Simulation summary

S vacancy plus Cl close to the interface between amorphous HfO2 and a WS2 monolayer, 1.5 Å inside the WS2 monolayer, measured from interface 1 by TASK (remark: one site in one model; a metastable level in HSE06; includes a wider rearrangement of the stack; the same calculation in HSE06 missed its lab check) → transition level above valence band of monolayer WS2 (+1/0) 1.60 eV